[DFT-r2SCAN] Cd4HgS4Se [R3m] (remark: without LO-TO splitting): ω_max(Γ) = 292 cm-1
[WC] Hf4AlP [I422]: E_f = -0.72 eV/atom